First-principles data

- Y2CuTiO6 [P2_1/c, monoclinic], element: Cu: PBEsol+U+V average linear-response Hubbard U 9.43 eV, average metal–ligand intersite Hubbard V from linear response 0.84 eV, d-orbital contribution to the valence band maximum from PBEsol+U+V 12 %
- Cs2PdSb2 [Cmcm, orthorhombic]: GGA-PBE ΔEf -0.51 eV/atom